Simulation summary

amorphous SiO2 with 4.1 OH per nm², reaction O-SiMe2Cl* + H2O → O-SiMe2(OH)* + HCl (co-reactant's ligand exchange; following O-H* + SiMe2Cl2 → O-SiMe2Cl* + HCl; the grafted Si is bonded to one O of the surface), 1.45 nm² cell; RPBE//r2SCAN+rVV10 (remark: r2SCAN+rVV10 missed its lab check on barriers; one patch of a glass that a learned potential made); forward barrier from the adsorbed state 1.21 eV; E_TS relative to the separated reactants 0.96 eV; activation barrier for the reverse reaction, starting from the adsorbed products 1.13 eV